Computed values

compound & symmetry & system & method & remark & result & observed \\
\hline
SiO2 & C2221 & (110) surface, 12.9 Å film & DFT-PBEsol & - & ionization potential (IP) 6.83 eV & SiO2 (amorphous): ionisation energy = 9.4 eV \\
NaMo3Se3 & P63/m & (0001) surface, 6.8 Å film & DFT-PBE & - & calculated band gap 0.00 eV & - \\
ZrO$_{2}$ & - & film, in (100) orientation,, thickness ≈ 10 Å, S substituted for the outermost O & TPSS & - & ionization potential (IP) 6.66 eV & - \\
corundum-type In$_{2}$O$_{3}$(0001) surface & - & slab thickness = 7.3 Å & DFT-PBEsol & - & surface energy per unit area 1.13 J/m² & - \\
Mo4SOSe3Te3 & Pm & - & DFT (r2SCAN) & - & density of states within about 0.4 eV of the Fermi energy 0.273 states/eV per atom & - \\
YScIn2N4 & Cm & - & DFT-PBE & - & K$_{0}$ 164 GPa & - \\
LiFeP & P4/nmm & - & DFT-PBEsol & - & density of states within about 0.4 eV of the Fermi energy 0.557 states/eV per atom & - \\
4H-ZnS & P63mc & neutral S vacancy (site 1 of 2), under +2.4% of biaxial strain in the (0001) plane, 32-atom cell, S-rich & DFT-PBE & - & defect formation energy 3.64 eV & - \\
Pt$_{2}$Pd$_{4}$GeSi$_{2}$ & Amm2 & - & DFT-PBE & - & density of states within about 0.2 eV of the Fermi energy 0.216 states/eV per atom; modulus of rigidity (Hill average) 42.51 GPa; E$_{VRH}$ 117.1 GPa; ν$_{H}$ 0.378; v$_{L}$ (polycrystal) 4.319 km s⁻¹; polycrystalline transverse sound velocity 1.915 km s⁻¹ & - \\
CsRb$_{3}$I$_{2}$Br$_{2}$ & I4/mmm & - & DFT-PBE & - & average volume per atom 50.5 A^3/atom & - \\
SnGe$_{2}$(11$\bar{2}$0) surface & P3m1 & H-terminated 6.4 Å slab & DFT-PBEsol & - & ionization potential (IP) 4.61 eV & - \\
CdZn$_{4}$S$_{5}$ & R3m & - & Stillinger-Weber (force field) & - & elastic stiffness coefficient c$_{44}$ 24.88 GPa & - \\
NbVO5 & Cm & Hf substituting for Nb, 1 in 4 & DFT (r2SCAN) & - & net magnetic moment of the simulation cell (spin only) 1 Bohr magnetons; maximum spin magnetic moment on a single atom 0.743 Bohr magnetons & - \\
WMo$_{2}$(1 1 0) surface & I4/mmm & slab thickness = 4.4 Å & DFT-PBEsol & - & density of states within about 0.2 eV of the Fermi energy 0.967 states/eV per atom & - \\
MnSnO$_{3}$ & R3c & - & DFT-PBEsol & not the ground state & magnetic moment 0.99 μ_B/atom & - \\
hexagonal Na3Bi & P63/mmc & neutral Bi interstitial, 24-atom cell & DFT (r2SCAN) & doubtful: the cell, or its vacuum, may be too small for this result & maximum atomic displacement in the host lattice 1.277 Å & - \\
MnP-type NiSi & Pnma & under -0.5% of biaxial strain in the (001) plane & DFT-PBEsol & doubtful: differences from other cells or methods may come from unequal k-meshes, smearings or other settings & density of states within about 0.4 eV of the Fermi energy 0.272 states/eV per atom & - \\
chalcopyrite CuInSe2 & I-42d & (110) surface, 6.2 Å film & DFT-PBEsol & doubtful: it includes the strain energy of another functional's geometry & surface energy per unit area 0.38 J/m² & - \\
TiSnS3Se & P3m1 & neutral Se-on-Sn antisite, 24-atom cell & PBE0 & - & calculated largest spacing between adjacent energy levels near the Fermi level 1.275 eV; calculated E$_{gap}$ (HOMO-LUMO) 1.275 eV & - \\
antiferrodistortive SrTiO$_{3}$ & - & - & DFT-PBE & doubtful & hole eff. mass (directional harmonic avg.) 1.510 m_e & - \\
TiSi & - & film, in (010) orientation,, thickness ≈ 8 Å, Hf substituted for the outermost Ti & DFT-PBEsol & - & density of states within about 0.2 eV of the Fermi energy 0.615 states/eV per atom & - \\
MgZnSn2O6 & R3 & - & DFT-PBEsol & - & average electron effective mass 0.24 m_e & - \\
Mg$_{2}$Cl$_{3}$Br & P$\bar{6}$m2 & - & PBE+D3(BJ) & doubtful: it includes the strain energy of another functional's geometry & formation enthalpy -1.70 eV atom⁻¹ & - \\
Re$_{3}$WS$_{4}$Se$_{4}$ & R3m & - & PBE+D3(BJ) & - & density of states within about 0.4 eV of the Fermi energy 0.386 states/eV per atom; ΔH$_{mix}$ relative to WSSe (R3m) and ReSSe (R3m) -24.99 meV/atom & - \\
Bi$_{2}$S$_{3}$ & R$\bar{3}$m & 2D sheet, 2-layer-thick film & PBE+D3(BJ) & - & cleavage energy 0.35 J/m² & - \\
Na$_{2}$LiBi$_{3}$S$_{6}$ & C2/m & - & PET-OMat-S (machine-learned potential) & - & K$_{0}$ 41 GPa & - \\
CoAl$_{4}$ & R$\bar{3}$m & substitutional Mn impurity at the Co site ($\mathrm{Mn_{Co}}$), x_Mn = 25% & DFT-PBE & - & unit cell dimension a 2.824 Å; unit-cell edge length c 32.47 Å; average nearest-neighbor distance at the 6-coordinate dopant site 2.531 Å; relative change in volume per atom 0.846 % & - \\
ε-FeSi(0 0 1) surface & - & slab thickness = 6.6 Å & DFT (r2SCAN) & doubtful: it includes the strain energy of another functional's geometry & surface energy per unit area 2.71 J/m² & - \\
SnSi5C6 & Pm & - & DFT-PBE & - & hole eff. mass (directional harmonic avg.) 0.575 m_e & - \\
bcc Fe & Im-3m & (110) surface, 9.9 Å film & AM05 & - & electron work function 4.65 eV & work function = 5 eV (single crystal, (110) face) \\
Mn$_{2}$AlB$_{2}$ MAB phase & - & substitutional Br impurity at the B site ($\mathrm{Br_{B}}$), substitution level 1/10 & DFT-PBE & - & density of states within about 0.4 eV of the Fermi energy 0.684 states/eV per atom; DOS spin polarization near E$_{F}$ -2.55 %; net magnetic moment of the simulation cell (spin only) 3.998 Bohr magnetons; maximum spin magnetic moment on a single atom 0.572 Bohr magnetons & - \\
rutile VO$_{2}$(0 0 1) surface & - & slab thickness = 7.0 Å & DFT (r2SCAN) & doubtful & electron work function 4.70 eV & VO2 (P21/c): work function = 4.81 eV \\